First-principles data

Crystal, Symmetry, experimental value, Functional, Result
MnAuTe4, C2/m, -, r2SCAN+rVV10, tellurium 5p occupation number per atom 4.3; band center ε_5p − E_F of occupied Te states -3.20 eV
SrI2, Pnma, -, DFT-HSE06, theoretical E_g^dir 4.70 eV; theoretical band gap including spin-orbit coupling 4.47 eV; theoretical minimum vertical band gap in the presence of SOC 4.47 eV
Gd3AcV4O16, C222, -, DFT-r2SCAN, electron effective mass along a 1.1 m_e; electron effective mass along [010] 1.4 m_e; c-axis electron effective mass 1.4 m_e
VF4, Pmna, VF4 (P21/m): density 3.15 g/cm³, r2SCAN+U+rVV10, shear modulus μ 21.9 GPa; Young's modulus 52.7 GPa; transverse contraction ratio 0.20; D_calc 3.48 g/cm^3; hydrostatic bulk modulus 19.8 GPa; universal elastic anisotropy index 9.6
MgAl2GeN4, I-42m, -, DFT-r2SCAN, valence-band hole effective mass within the ab plane 2.0 m_e; hole effective mass along the c axis 2.0 m_e
CuSeO3, Pbca, -, r2SCAN+U, copper 3d occupation number per atom 9.2; occupied Cu 3d band center relative to the valence band maximum -3.33 eV; selenium 4p occupation number per atom 2.1; occupied Se 4p band center relative to the valence band maximum -4.94 eV; oxygen 2p occupation number per atom 5.0; occupied O 2p band center relative to the valence band maximum -3.06 eV
Sr2RhPdH6, I4/mmm, -, DFT-r2SCAN, solar absorptance of an opaque sample 41 %; daylight transmittance of a 10 nm film 66 %; width of the photon-energy range with hyperbolic dispersion 0.18 eV; average interband contribution to Im(ε) in the 800–2500 nm range 17
C11H19ClNNbOSi, P-1, -, r2SCAN+rVV10, electron effective mass along a 7.7 m_e
TaGeSi, P3212, -, DFT-r2SCAN, ε_2 at 3 eV excluding the intraband (Drude) term 24; ε_2 at 5 eV excluding the intraband (Drude) term 19
Na2BaP2O7, R32, -, r2SCAN shifted to the HSE06 gap, long-wavelength refractive index 1.51; optical permittivity ε_opt 2.27; real part of the complex refractive index at 589 nm 1.52; long-wavelength Δn 0.003; birefringence at 589 nm 0.003; Abbe number (ν_d) 68
Rb2ZrSi2O7, P21/m, -, r2SCAN with spin–orbit coupling, r2SCAN band gap with spin-orbit coupling 5.14 eV
CaAlF5, Immm, -, DFT-r2SCAN, formation energy from the elements -4.01 eV/atom